When AgSc4Zr (space group P4/mmm) is calculated with GGA-PBEsol, the lowest optical phonon at the zone centre (negative if imaginary) is 63.05 cm⁻¹, the resistivity from phonons at 300 K (in the basal plane) is 67.26 μΩ cm, the resistivity from phonons at 300 K (along c) is 125.1 μΩ cm, the electron-phonon coupling constant λ is 0.628 and the electrons' mean free path at 300 K is 2.089 nm.